Calculated properties

r2SCAN+rVV10 and r2SCAN predicts that TeSe2 (C2) has a strongest infrared line of 112 cm-1, a strongest infrared line's intensity of 136 km/mol, a total infrared intensity of 277 km/mol and a highest polar longitudinal frequency of 195 cm-1.